DFT results

Task: estimate the DFT-PBEsol result for wolframite-type scandium orthotantalate ((100) plane strained biaxially by +1.6%, remaining dimensions unchanged).
Answer: average nearest-neighbor distance 1.969 angstrom, smallest first-neighbour distance of oxygen 1.908 angstrom and longest O–X distance (X = first-shell neighbor) 2.183 angstrom